| formula | space group | system | functional | lowest optical phonon at the zone centre (negative if imaginary) [cm⁻¹] |
|---|---|---|---|---|
| Ag2ZnGeTe4 | I-4 | +1.2% shear strain between [100] and [001] | MACE-MPA-0 (machine-learned potential) | 31.10 |
| rhombohedral PdPtH6 | R-3, No. 148 | - | HSE06 hybrid DFT | 148.4 |